{"formula": "ZnInGeAs3", "sg": "Cm, #8", "case": "biaxially strained by +3% in the (001) plane", "xc": "optB88-vdW", "density of electronic states g(E) within roughly 0.2 eV on either side of the Fermi level [states/eV per atom]": 0.049}
{"formula": "NbMn8Co3", "sg": "P3m1, #156", "xc": "SevenNet-0 (machine-learned potential)", "lowest q = 0 optical phonon frequency ν_opt (minus sign if imaginary) [cm^-1]": -57.82}
{"formula": "Ni7PtSn8", "sg": "P-3m1, #164", "case": "-1.5% [1-100] uniaxial strain", "xc": "SOGGA", "density of electronic states g(E) within roughly 0.4 eV on either side of the Fermi level [states/eV per atom]": 0.467}
{"formula": "CdHg3MgSe5", "sg": "Imm2, #44", "xc": "MACE-MPA-0 (machine-learned potential)", "atomic volume [Å³/atom]": 30.1}